## (101) theta-AlF3 surface
DFT (r2SCAN) results
surface energy: 1.1 J/m2